r2SCAN gives Mn2YGeSi in I4mm a volumetric mass density of 5.72 g/cm³, a ΔE vs. competing phases of 4 meV atom⁻¹, a cohesion energy of 4.43 eV/atom and an electronic density of states at the Fermi level N(EF) of 0.69 per eV per atom. r2SCAN gives Mn3Zn2Ge5 in Cmcm a volumetric mass density of 6.38 g/cm³, a ΔE vs. competing phases of 129 meV atom⁻¹, a cohesion energy of 3.17 eV/atom and an electronic density of states at the Fermi level N(EF) of 0.37 per eV per atom. r2SCAN gives SnCuTi2 in Cmmm a volumetric mass density of 6.89 g/cm³, a ΔE vs. competing phases of 149 meV atom⁻¹, a cohesion energy of 4.30 eV/atom and an electronic density of states at the Fermi level N(EF) of 0.73 per eV per atom. r2SCAN gives W7Ge3 in P4/nmm a volumetric mass density of 16.15 g/cm³, a ΔE vs. competing phases of 68 meV atom⁻¹, a cohesion energy of 6.67 eV/atom and an electronic density of states at the Fermi level N(EF) of 0.21 per eV per atom.